First-principles data

compound & symmetry & system & functional & mean atomic volume [Å³/atom] \\
\hline
IrN$_2$ & Pnnm & - & r2SCAN & 9.2 \\
Mg4TeSe3 & Pm-3m & -1% biaxial strain in the (111) plane & r2SCAN & 21.7 \\